Simulation summary

r²SCAN-L run on Cu6LuSe8 (Fm-3m, #225) (remark: doubtful: it includes the strain energy of another functional's geometry) finished: ΔEf = -0.33 eV atom⁻¹
GW (G0W0 from r²SCAN) run on InAlO3 (R3c), -0.5% biaxial strain in the (0001) plane finished: calculated E_gap = 4.59 eV
r²SCAN+rVV10 run on ordered Pb2Bi2Se2.5Te2.5 (Pm, #6), +1.6% biaxial strain in the (001) plane finished: unit cell dimension a = 7.656 Å, b lattice parameter = 4.427 Å, c-axis length = 17.10 Å, mass per unit volume = 7.730 g/cm3, average nearest-neighbour interatomic distance = 3.033 Å, shortest Bi–neighbor distance in the first coordination shell = 2.864 Å
SevenNet-0 (machine-learned potential) run on MnP-type PdGe (Pnma), -2.4% biaxial strain in the (001) plane finished: total energy per atom referenced to zero strain = 4.569 meV per atom, mean in-plane stress (negative in compression) = -1.845 GPa
HSE06 run on BiSc2LiO6 (R3, #146) finished: mean atomic volume = 11.9 Å3/atom
r²SCAN+D3(BJ) run on Ge5S4Se6 (C2/m) finished: ΔEf = -0.24 eV atom⁻¹
vdW-DF run on SrPtP6 (C2/m) finished: mean atomic volume = 23.0 Å3/atom
PET-OMat-S (machine-learned potential) run on Pd3Pt3Fe (Cm, #8) finished: Hill-averaged shear modulus GH = 69.68 GPa, Hill Young's modulus EH = 183.6 GPa, ν_VRH = 0.317, isotropic aggregate VP = 4.099 km s⁻¹, aggregate shear-wave velocity VS = 2.122 km s⁻¹, Debye characteristic temperature from elastic data = 288.5 K
OFR2 run on 36H-SiC (P3m1) finished: calculated E_gap = 1.87 eV; vs expt.: SiC (α (mainly 6H), P63mc): band gap 2.86 eV (298 K)
GGA-PBEsol run on NiMn2W (P4/mmm, #123) finished: isotropic aggregate VP = 5.980 km s⁻¹, aggregate shear-wave velocity VS = 3.200 km s⁻¹, Debye characteristic temperature from elastic data = 469.0 K
TM run on CaO6Cl2 (C2/c, #15) finished: mean atomic volume = 13.6 Å3/atom
GGA-PBEsol run on Bi2Sc6P (P-62m, #189) finished: density of states within about 0.2 eV of the Fermi energy = 1.358 states/eV per atom